DFT results

According to r2SCAN+rVV10, AgBi₃ (space group Imm2, no. 44) has an ε″ (interband, 0.5 eV) of 82, an ε″ (interband, 0.75 eV) of 69, an ε″ (interband, 1 eV) of 57, an ε″ (interband, 1.25 eV) of 48, an ε″ (interband, 1.5 eV) of 29 and an ε″ (interband, 2 eV) of 23.
At the r2SCAN meta-GGA level, Ni₅Sn₃ (space group C2/c, no. 15) shows a V/N of 14.3 Å³/atom.
According to r2SCAN meta-GGA, Ag7Zr6F31 (space group R-3) has an elastic constant C15 of 1.6 GPa.
At the r2SCAN meta-GGA level, NdMo₂SbO₉ (space group C2/c, no. 15) shows a mean atoms-in-molecules (AIM) basin volume for Nd of 16.1 Å^3, a mean atoms-in-molecules (AIM) basin volume for Mo of 11.1 Å^3, a mean atoms-in-molecules (AIM) basin volume for Sb of 23.0 Å^3 and a mean atoms-in-molecules (AIM) basin volume for O of 16.8 Å^3.
According to r2SCAN+rVV10, MgCd3S4 (space group P-43m) has a mean atoms-in-molecules (AIM) basin volume for Mg of 6.4 Å^3, a mean atoms-in-molecules (AIM) basin volume for Cd of 20.4 Å^3 and a mean atoms-in-molecules (AIM) basin volume for S of 31.8 Å^3.
According to r2SCAN+U+rVV10, Rb₃Cr₂SnBr₉ (space group P3̄m1, no. 164) has a magnetisation μ_0M of 0.20 T and a Fermi-level spin polarization of 100 %.
At the r2SCAN+rVV10 level, NaInGe2Cl8 (space group P-1) shows a sodium electric field gradient (V_zz) of -0.67 ×10²¹ V/m², an asymmetry parameter of the electric field gradient at Na of 0.36, an unsigned quadrupole coupling constant (QCC) of Na of 1.69 MHz, a highest nuclear quadrupole resonance frequency of sodium of 0.865 MHz, an indium electric field gradient (V_zz) of -10.5 ×10²¹ V/m² and an asymmetry parameter of the electric field gradient at In of 0.27.
At the r2SCAN meta-GGA level, W₂RuPt (space group P4/mmm, no. 123) shows a calculated energy gap of 0.00 eV.